DFT results

crystal	system	theory	remark	harmonic frequency [cm^-1]	harmonic freq. (deuterated, H → D) [cm^-1]
α-cristobalite SiO2(101) with 4.9 single silanols per nm²	band of the O-H stretch of hydrogen-bonded OH bonded to Si (the 2nd highest in wavenumber of 4 such; one mode per cell) at the reacting site before the step Si-O-H* + HfCl4 → Si-O-HfCl3* + HCl (earlier: SiCl4 binds at O-H and loses Cl as HCl, then H2O replaces the grafted group's Cl with OH, releasing HCl (three times)), 1.6 nm² cell	r2SCAN+rVV10	such values missed their lab check in r2SCAN+rVV10	3562	2596